{"formula": "ZrCuGaGe", "sg": "P4/nmm", "case": "neutral H interstitial, 32-atom cell, from the pure elements", "xc": "GGA-PBEsol", "formation energy [eV]": 0.08}
{"formula": "KAlS2(001)", "sg": "C2/c, monoclinic", "case": "10.1 Å film", "xc": "HSE", "surface energy [J/m²]": 0.52}
{"formula": "AgCuS", "sg": "Pnma", "case": "(100) surface, 11.9 Å film", "xc": "r²SCAN", "electron affinity [eV]": 2.96}
{"formula": "CdHgTe2(11-20)", "sg": "P3m1, trigonal", "case": "6.9 Å film", "xc": "r²SCAN+rVV10", "ionization energy [eV]": 5.53}
{"formula": "Sr3Ni4Sb4", "sg": "I-42m", "case": "Ca substituting for Sr, 1 in 9", "xc": "PBEsol+DMFT", "largest lasting moment of a d shell in the paramagnet [μB]": 0.111, "largest instantaneous moment of a d shell [μB]": 0.968}
{"formula": "HfPdSb", "sg": "P-62m, hexagonal", "xc": "r²SCAN", "computed band gap [eV]": 0.00}
{"formula": "In2AlN2As", "sg": "P3m1, trigonal", "case": "V(In)^× (4-fold site), 24-atom cell", "xc": "HSE", "density of states within about 0.4 eV of the Fermi level [states/eV per atom]": 0.309}
{"formula": "Ta2VW3", "sg": "P4/mmm, tetragonal", "xc": "PET-OMat-S (machine-learned potential)", "volume [Å³ per atom]": 16.3}
{"formula": "Pd5S2", "sg": "C2/c, monoclinic", "xc": "GGA-PBEsol", "bulk modulus [GPa]": 159}
{"formula": "SrCa3MgZn3", "sg": "Fmmm, orthorhombic", "xc": "r²SCAN", "formation energy [eV per atom]": -0.15}
{"formula": "SrTaNO2", "sg": "Ima2", "xc": "HSE", "volume [Å³ per atom]": 13.0}
{"formula": "ScSH(11-20)", "sg": "P-6m2, hexagonal", "case": "6.9 Å film", "xc": "r²SCAN", "ionization energy [eV]": 5.53}
{"formula": "CuAlF6", "sg": "R-3, rhombohedral", "case": "V(Al)^×, 32-atom cell", "xc": "r²SCAN", "net spin moment of the cell [μB]": 5, "largest spin moment on one atom [μB]": 1.207, "median energy of the optical transitions [eV]": 1.924}
{"formula": "U2N2ICl", "sg": "P4mm, tetragonal", "xc": "optPBE-vdW", "remark": "doubtful", "density of states within about 0.4 eV of the Fermi level [states/eV per atom]": 1.320, "spin polarisation near the Fermi level [%]": 95.42}
{"formula": "Zr6C3O2(110)", "sg": "C2/m, monoclinic", "case": "14.1 Å film", "xc": "r²SCAN", "mean distance to the nearest neighbour [Å]": 2.217, "distance between the film's outermost nuclei [Å]": 13.09, "shortest distance between two atoms [Å]": 2.108}
{"formula": "Ti6Ga2O", "sg": "Fm-3m", "case": "neutral Ga vacancy, 36-atom cell", "xc": "HSE", "remark": "doubtful: the moment doesn't fit the electron count, so bands are partly filled on this k-mesh", "computed gap between filled and empty levels [eV]": 0.000, "net spin moment of the cell [μB]": 1.5, "largest spin moment on one atom [μB]": 0.086}
{"formula": "Sc2Cr2CSi2", "sg": "C2/m, monoclinic", "case": "Cr(Sc)^×, 28-atom cell", "xc": "r²SCAN", "remark": "doubtful", "mean outward shift of the defect site's first shell of neighbours [Å]": -0.032, "largest shift of a host atom [Å]": 0.074}
{"formula": "Sn2Ge2SSe7", "sg": "P3m1, trigonal", "case": "S(Se)^× (site 4 of 7), 36-atom cell", "xc": "r²SCAN+D3(BJ)", "mean outward shift of the defect site's first shell of neighbours [Å]": -0.042, "largest shift of a host atom [Å]": 0.046}
{"formula": "MgAg2GeSe4", "sg": "C2, monoclinic", "xc": "GGA-PBEsol", "computed band gap [eV]": 0.42}
{"formula": "Hf3TiS3Se5", "sg": "Pm, monoclinic", "case": "atomically thin sheet, 2 layers", "xc": "HSE06+D3(BJ)", "computed smallest direct gap [eV]": 0.962, "hole mass (harmonic mean over directions) [m_e]": 0.193}
{"formula": "MgHgZnS3", "sg": "Imm2", "xc": "HSE", "lattice constant a [Å]": 4.000, "lattice constant b [Å]": 4.006, "lattice constant c [Å]": 17.04, "density [g/cm³]": 4.701, "mean distance to the nearest neighbour [Å]": 2.424, "shortest distance between two atoms [Å]": 2.373}
{"formula": "Ag2Cu3(100)", "sg": "P4/mmm, tetragonal", "case": "9.7 Å film", "xc": "GGA-PBEsol", "work function [eV]": 4.40}
{"formula": "HfZr2TiN4(11-20)", "sg": "P3m1, trigonal", "case": "6.2 Å film", "xc": "GGA-PBEsol", "density of states within about 0.2 eV of the Fermi level [states/eV per atom]": 0.641}
{"formula": "Li4SrBi2(10-10)", "sg": "R-3m, rhombohedral", "case": "6.9 Å film", "xc": "HSE", "remark": "doubtful: it includes the strain energy of another functional's geometry", "surface energy [J/m²]": 0.75}
{"formula": "Mg2Cd3Se2Te3(010)", "sg": "Cm, monoclinic", "case": "8.9 Å film", "xc": "HSE", "computed band gap [eV]": 2.65}
{"formula": "Sc6Ge2N", "sg": "Fm-3m, cubic", "xc": "r²SCAN", "density [g/cm³]": 4.283, "mean distance to the nearest neighbour [Å]": 2.366, "lattice constant a [Å]": 8.730, "mean distance from Ge to its 12 nearest neighbours [Å]": 3.087}
{"formula": "NbNiSi2", "sg": "P4/nmm", "case": "(100) surface, 8.9 Å film", "xc": "HISS", "computed band gap [eV]": 0.00}
{"formula": "Co2Pd(10-10)", "sg": "P-62m, hexagonal", "case": "15.5 Å film", "xc": "HSE", "work function [eV]": 4.30}
{"formula": "Ga5PAs3Sb", "sg": "Cm, monoclinic", "xc": "GGA-PBEsol", "formation energy [eV per atom]": -0.27}
{"formula": "YRhAl4Ge2(11-20)", "sg": "R-3m, rhombohedral", "case": "10.2 Å film", "xc": "r²SCAN", "work function [eV]": 4.18}
{"formula": "V4Mo", "sg": "R-3m", "case": "(0001) surface, 4.3 Å film", "xc": "r²SCAN+SOC", "density of states within about 0.2 eV of the Fermi level [states/eV per atom]": 1.114}
{"formula": "Bi3InTe6", "sg": "Cm, monoclinic", "case": "Sb(Bi) (site 3 of 3), 1 in 9", "xc": "rVV10", "lattice constant a [Å]": 7.697, "lattice constant b [Å]": 4.477, "lattice constant c [Å]": 20.53, "mean distance from the doped site to its 6 nearest neighbours [Å]": 3.171, "change in volume per atom [%]": -0.564}